At the HISS level, an O vacancy with added NH near the interface of nitrided SiO2 on the polar faces of 4H-SiC (interface 1, 4H-SiC(0001) (Si face) against nitrided a-SiO$_2$, site 0.9 Å into the SiO$_2$) (remark: one site in one model; a metastable level in HSE06; the passivant doesn't stay bonded at the defect; includes a wider rearrangement of the stack; its rebonding leaves an atom further out short of a bond; the same calculation in HSE06 missed its lab check) shows a (+2/+1) charge transition level above the VBM of 4H-SiC of 1.26 eV and a (+1/0) charge transition level above the VBM of 4H-SiC of 1.14 eV.